Calculated properties

Formula  Space group  System  Functional  Remark  Density of states within about 0.2 eV of the Fermi energy [states/eV per atom]
YbCdSn  P-62m  (10-10) surface, 19.4 Å film  mBEEF  doubtful  0.289